Computed values

When an F atom (bonded to 3 Co of the surface; one of 2 alike) of reacted F2 (split into 2 × F (on Co)) on adsorbate-free Co(0001) (at a coverage of 1.19/nm²) is calculated with PBEsol ΔSCF on r2SCAN+rVV10 geometries (remark: not checked against measurements; other products may be lower), the F 1s XPS BE shift (ref. F bonded to F in F2 gas, adsorbate-free surface WF added) is -7.88 eV.